Simulation summary

Within TASK, SiO2 (I-42d) is found to have a computed largest gap near E_F of 8.968 eV and a computed highest occupied to lowest unoccupied eigenvalue gap of 8.968 eV. Measurements on SiO2 (phase not stated) find a band gap of 9.0 eV (300 K).
A Pb-on-Si substitution (Pb_Si) in wurtzite-stannite MgCu2SiSe4 (1 of 4 replaced) was studied in RS-DDH+SOC, where its computed largest gap near E_F equals 1.246 eV and its computed highest occupied to lowest unoccupied eigenvalue gap equals 1.246 eV.
Within hybrid DFT (HSE06), InGa3P2As2 (R3m) is found to have a computed largest gap near E_F of 1.049 eV and a computed highest occupied to lowest unoccupied eigenvalue gap of 1.049 eV.
SiSSe (C2/m) was studied in rVV10, where its computed largest gap near E_F equals 1.765 eV and its computed highest occupied to lowest unoccupied eigenvalue gap equals 1.765 eV.
A Ca-on-Cd substitution (Ca_Cd) in monoclinic cesium tetraiodocadmate (P21/m) (1 of 4 replaced) was studied in hybrid DFT (HSE06), where its computed largest gap near E_F equals 4.036 eV and its computed highest occupied to lowest unoccupied eigenvalue gap equals 4.036 eV.
Within hybrid DFT (HSE06), F substituting for O (site 5 of 7) in BaV2P4O14 (P-1) (1 in 28) (remark: doubtful) is found to have a computed largest gap near E_F of 2.009 eV.
A Hg-on-Ga substitution (Hg_Ga) (site 1 of 2) in Ga3Al4As7 (I-4m2) (1 of 6 replaced) was studied in hybrid DFT (HSE06), where its computed largest gap near E_F equals 1.413 eV and its computed highest occupied to lowest unoccupied eigenvalue gap equals 0.000 eV.
A P-on-Se substitution (P_Se) (next to 4 Cd) in Cd7HgS6Se2 (P3m1) (1 of 6 replaced) was studied in RS-DDH (remark: doubtful: the run may have ended in a false, metastable or unconverged electronic or spin state), where its computed largest gap near E_F equals 0.953 eV, its computed highest occupied to lowest unoccupied eigenvalue gap equals 0.000 eV, its net magnetic moment of the simulation cell (spin only) equals 0.000 μB and its maximum local spin moment equals 0.037 μB.